DFT results

formula  symmetry  theory  result
InTi2B2  P-6m2, no. 187  r²SCAN+rVV10  current spin polarization P (majority minus minority) 0.0 %; rms Fermi velocity 5.08 10⁵ m/s; minimum plasma energy ħω_p over all directions 2.17 eV; resistivity–mean free path product 19.0 10⁻¹⁶ Ω m²; ρλ figure of merit along the optimum axis 14.9 10⁻¹⁶ Ω m²; ρλ along the worst axis 42.4 10⁻¹⁶ Ω m²
CaSb2  P21/m  DFT-r2SCAN  theoretical density 5.34 g/cc; decomposition energy (negative if stable) 10 meV atom⁻¹; cohesion energy 3.11 eV atom⁻¹; N(EF) 0.17 per eV per atom
TaO2  I41/amd, no. 141  r²SCAN+rVV10, for the best-conducting or the mean polarisation  energy of the first plasmon for the polarisation of highest conductivity or averaged over polarisations 2.90 eV
GaBaSbO  Pmn21, no. 31  DFT-r2SCAN  averaged effective mass of the heavier carrier type (electron or hole) 0.28 m0